First-principles data

DFT (LDA) run on (001) superlattice composed of the perovskites BaTiO3 and CaTiO3, 1 and 1 cation planes in turn, stress-free, space group Aem2, pseudocubic axes a ≤ b, single domain at 0 K and fixed strain (remark: the same calculation in r2SCAN+rVV10 missed its lab check; the cell is polar, so this may be a frozen ferroelectric's response) finished: permittivity between fields of ±1 MV/cm (normal to the layers) = 141, polarization induced by 1 MV/cm (normal to the layers) = 12.37 μC/cm², energy density stored at 1 MV/cm (normal to the layers) = 5.49 J/cm³
r2SCAN+rVV10 with PBEsol's Born charges and ε∞ run on rock-salt CaO with 1 Ba for Ca in 16 formula units, stress-free, space group Im-3m, pseudocubic axes a ≤ b ≤ c, single domain at 0 K and fixed strain (remark: not checked against measurements) finished: permittivity between fields of ±1 MV/cm (along c) = 17.2, polarization induced by 1 MV/cm (along c) = 1.44 μC/cm², energy density stored at 1 MV/cm (along c) = 0.72 J/cm³
r2SCAN+rVV10 with PBEsol's Born charges and ε∞ run on RP Ba5Zr4O13, stress-free, space group Ccce, the ideal Ruddlesden-Popper cell's axes a ≤ b, single domain at 0 K and fixed strain (remark: not checked against measurements; its symmetry isn't settled) finished: permittivity between fields of ±1 MV/cm (along b) = 45.6, polarization induced by 1 MV/cm (along b) = 3.95 μC/cm², energy density stored at 1 MV/cm (along b) = 1.95 J/cm³
r2SCAN+rVV10 with PBEsol's Born charges and ε∞ run on perovskite BaTiO3 with 1 Zn for Ti and 2 Ta for Ti in 8 formula units, lowest arrangement found, stress-free, space group Cm, pseudocubic axes a ≤ b ≤ c, single domain at 0 K and fixed strain (remark: this method missed its lab check; the cell is polar, so this may be a frozen ferroelectric's response) finished: permittivity between fields of ±1 MV/cm (along a) = 67.9, polarization induced by 1 MV/cm (along a, in the stiffer sense) = 5.48 μC/cm², energy density stored at 1 MV/cm (along a, in the stiffer sense) = 2.60 J/cm³, polarization induced by 1 MV/cm (along a, in the softer sense) = 6.37 μC/cm², energy density stored at 1 MV/cm (along a, in the softer sense) = 3.13 J/cm³
DFT (PBEsol) run on perovskite BaZrO3 with 1 Bi and 1 Li both substituting for Ba per 8 formula units, lowest-energy arrangement among those sampled, no residual stress, space group P4mm, pseudocubic axes a ≤ b ≤ c, single domain, 0 K, constant-strain conditions (remark: not checked against measurements; the cell is polar, so this may be a frozen ferroelectric's response) finished: permittivity between fields of ±1 MV/cm (along b) = 40.1, polarization induced by 1 MV/cm (along b) = 3.46 μC/cm², energy density stored at 1 MV/cm (along b) = 1.74 J/cm³
DFT (LDA) run on B-doped rutile TiO2 with 1 B replacing Ti and 1 interstitial H per 16 formula units, lowest-energy arrangement identified, unstressed, P1, a ≤ b in the ideal rutile setting, single-domain constant-strain response at 0 K (remark: the same calculation in r2SCAN+rVV10 missed its lab check; the rutile cell can't hold a distortion that may lower it; the cell is polar, so this may be a frozen ferroelectric's response; undoped rutile TiO2 comes out much too soft) finished: permittivity between fields of ±1 MV/cm (along c) = 143, polarization induced by 1 MV/cm (along c, in the stiffer sense) = 12.33 μC/cm², energy density stored at 1 MV/cm (along c, in the stiffer sense) = 5.99 J/cm³, polarization induced by 1 MV/cm (along c, in the softer sense) = 12.73 μC/cm², energy density stored at 1 MV/cm (along c, in the softer sense) = 6.24 J/cm³